{"compound": "MnFeAl", "space_group": "#107", "method": "DFT-r2SCAN", "mean Bader basin volume (Mn) [Å³]": 13.9, "mean Bader basin volume (Fe) [Å³]": 15.9, "mean Bader basin volume (Al) [Å³]": 10.0}
{"compound": "NbAl", "space_group": "#123", "method": "DFT-r2SCAN", "mean Bader basin volume (Nb) [Å³]": 18.2, "mean Bader basin volume (Al) [Å³]": 15.2}
{"compound": "Mg14MnBi", "space_group": "P-6m2", "method": "DFT-r2SCAN", "mean Bader basin volume (Mg) [Å³]": 14.6, "mean Bader basin volume (Mn) [Å³]": 56.1, "mean Bader basin volume (Bi) [Å³]": 51.7}
{"compound": "NdPdSn", "space_group": "#62", "method": "DFT-r2SCAN", "mean Bader basin volume (Nd) [Å³]": 20.9, "mean Bader basin volume (Pd) [Å³]": 24.1, "mean Bader basin volume (Sn) [Å³]": 25.6}
{"compound": "ThMo2Si2C", "space_group": "#123", "method": "DFT-r2SCAN", "mean Bader basin volume (Th) [Å³]": 20.9, "mean Bader basin volume (Mo) [Å³]": 14.7, "mean Bader basin volume (Si) [Å³]": 17.6, "mean Bader basin volume (C) [Å³]": 10.6}
{"compound": "CuAu4Al2", "space_group": "#166", "method": "DFT-r2SCAN", "mean Bader basin volume (Cu) [Å³]": 11.2, "mean Bader basin volume (Au) [Å³]": 23.0, "mean Bader basin volume (Al) [Å³]": 6.0}
{"compound": "Hf4GaAl", "space_group": "#124", "method": "DFT-r2SCAN", "mean Bader basin volume (Hf) [Å³]": 19.2, "mean Bader basin volume (Ga) [Å³]": 21.4, "mean Bader basin volume (Al) [Å³]": 21.2}
{"compound": "Ru2Ir", "space_group": "#8", "method": "DFT-r2SCAN", "mean Bader basin volume (Ru) [Å³]": 13.1, "mean Bader basin volume (Ir) [Å³]": 14.9}
{"compound": "Y2NbPt3Si4", "space_group": "#115", "method": "DFT-r2SCAN", "mean Bader basin volume (Y) [Å³]": 15.1, "mean Bader basin volume (Nb) [Å³]": 15.8, "mean Bader basin volume (Pt) [Å³]": 25.2, "mean Bader basin volume (Si) [Å³]": 13.8}
{"compound": "tetragonal strontium hafnium oxide", "method": "DFT-r2SCAN", "mean Bader basin volume (Sr) [Å³]": 16.5, "mean Bader basin volume (Hf) [Å³]": 9.7, "mean Bader basin volume (O) [Å³]": 14.0}
{"compound": "La3YS4", "space_group": "#12", "method": "DFT-r2SCAN", "mean Bader basin volume (La) [Å³]": 22.7, "mean Bader basin volume (Y) [Å³]": 15.6, "mean Bader basin volume (S) [Å³]": 27.8}
{"compound": "Zr4Mo2Ga3C3", "space_group": "C2/c", "method": "DFT-r2SCAN", "mean Bader basin volume (Zr) [Å³]": 13.5, "mean Bader basin volume (Mo) [Å³]": 15.1, "mean Bader basin volume (Ga) [Å³]": 20.8, "mean Bader basin volume (C) [Å³]": 12.2}
{"compound": "Sr2YPt4Ga3", "space_group": "#115", "method": "DFT-r2SCAN", "mean Bader basin volume (Sr) [Å³]": 18.4, "mean Bader basin volume (Y) [Å³]": 15.6, "mean Bader basin volume (Pt) [Å³]": 27.6, "mean Bader basin volume (Ga) [Å³]": 16.5}
{"compound": "Ca2Ge2Sb", "space_group": "P4/mbm", "method": "r2SCAN+rVV10", "mean Bader basin volume (Ca) [Å³]": 14.5, "mean Bader basin volume (Ge) [Å³]": 29.1, "mean Bader basin volume (Sb) [Å³]": 35.5}
{"compound": "V6WAl", "space_group": "#200", "method": "DFT-r2SCAN", "mean Bader basin volume (V) [Å³]": 12.3, "mean Bader basin volume (W) [Å³]": 22.1, "mean Bader basin volume (Al) [Å³]": 15.0}
{"compound": "YPd3Au2", "space_group": "Cmmm", "method": "DFT-r2SCAN", "mean Bader basin volume (Y) [Å³]": 13.0, "mean Bader basin volume (Pd) [Å³]": 17.4, "mean Bader basin volume (Au) [Å³]": 19.4}
{"compound": "Sm(SeO3)Cl", "space_group": "Pnma", "method": "DFT-r2SCAN", "mean Bader basin volume (Sm) [Å³]": 15.8, "mean Bader basin volume (Se) [Å³]": 16.9, "mean Bader basin volume (Cl) [Å³]": 34.9, "mean Bader basin volume (O) [Å³]": 16.6}
{"compound": "La3Ru2Ge4", "space_group": "C2/m", "method": "DFT-r2SCAN", "mean Bader basin volume (La) [Å³]": 22.6, "mean Bader basin volume (Ru) [Å³]": 20.9, "mean Bader basin volume (Ge) [Å³]": 23.0}
{"compound": "MgPt4CuGa2", "space_group": "#166", "method": "DFT-r2SCAN", "mean Bader basin volume (Mg) [Å³]": 4.8, "mean Bader basin volume (Pt) [Å³]": 19.7, "mean Bader basin volume (Cu) [Å³]": 10.2, "mean Bader basin volume (Ga) [Å³]": 10.8}
{"compound": "MnNi3", "space_group": "Cmmm", "method": "DFT-r2SCAN", "mean Bader basin volume (Mn) [Å³]": 10.3, "mean Bader basin volume (Ni) [Å³]": 11.6}
{"compound": "Ca5Al5Sn", "space_group": "#187", "method": "DFT-r2SCAN", "mean Bader basin volume (Ca) [Å³]": 16.2, "mean Bader basin volume (Al) [Å³]": 27.7, "mean Bader basin volume (Sn) [Å³]": 58.5}
{"compound": "TiW", "space_group": "#65", "method": "DFT-r2SCAN", "mean Bader basin volume (Ti) [Å³]": 11.0, "mean Bader basin volume (W) [Å³]": 21.0}
{"compound": "Ba2Ti7O16", "space_group": "#148", "method": "DFT-r2SCAN", "mean Bader basin volume (Ba) [Å³]": 20.4, "mean Bader basin volume (Ti) [Å³]": 7.0, "mean Bader basin volume (O) [Å³]": 11.8}
{"compound": "Na2PO2N", "space_group": "#36", "method": "DFT-r2SCAN", "mean Bader basin volume (Na) [Å³]": 8.7, "mean Bader basin volume (P) [Å³]": 3.1, "mean Bader basin volume (O) [Å³]": 18.4, "mean Bader basin volume (N) [Å³]": 17.4}
{"compound": "BiSbO3", "space_group": "#15", "method": "DFT-r2SCAN", "mean Bader basin volume (Bi) [Å³]": 19.3, "mean Bader basin volume (Sb) [Å³]": 22.1, "mean Bader basin volume (O) [Å³]": 14.9}
{"compound": "BiHgTeI", "space_group": "#156", "method": "r2SCAN+rVV10", "mean Bader basin volume (Bi) [Å³]": 26.4, "mean Bader basin volume (Hg) [Å³]": 46.1, "mean Bader basin volume (Te) [Å³]": 39.6, "mean Bader basin volume (I) [Å³]": 47.6}
{"compound": "Mg3MnN3", "space_group": "#63", "method": "DFT-r2SCAN", "mean Bader basin volume (Mg) [Å³]": 5.2, "mean Bader basin volume (Mn) [Å³]": 15.2, "mean Bader basin volume (N) [Å³]": 16.6}
{"compound": "SrYCr2O8", "space_group": "F222", "method": "r2SCAN+U", "mean Bader basin volume (Sr) [Å³]": 15.1, "mean Bader basin volume (Y) [Å³]": 12.6, "mean Bader basin volume (Cr) [Å³]": 7.3, "mean Bader basin volume (O) [Å³]": 15.7}
{"compound": "Ca2FePt2", "space_group": "#71", "method": "DFT-r2SCAN", "mean Bader basin volume (Ca) [Å³]": 13.8, "mean Bader basin volume (Fe) [Å³]": 18.3, "mean Bader basin volume (Pt) [Å³]": 29.1}
{"compound": "Zr2Ru5GeSi2", "space_group": "#127", "method": "DFT-r2SCAN", "mean Bader basin volume (Zr) [Å³]": 13.2, "mean Bader basin volume (Ru) [Å³]": 17.9, "mean Bader basin volume (Ge) [Å³]": 14.0, "mean Bader basin volume (Si) [Å³]": 9.8}
{"compound": "Sr6Ag3Fe5O10Se4", "space_group": "#21", "method": "DFT-r2SCAN", "mean Bader basin volume (Ag) [Å³]": 18.6, "mean Bader basin volume (Sr) [Å³]": 16.7, "mean Bader basin volume (Fe) [Å³]": 9.5, "mean Bader basin volume (O) [Å³]": 13.3, "mean Bader basin volume (Se) [Å³]": 27.9}
{"compound": "(VO)2(SeO3)2·5H2O", "space_group": "C2/c", "method": "r2SCAN+U+rVV10", "mean Bader basin volume (V) [Å³]": 7.2, "mean Bader basin volume (H) [Å³]": 1.7, "mean Bader basin volume (Se) [Å³]": 14.3, "mean Bader basin volume (O) [Å³]": 15.8}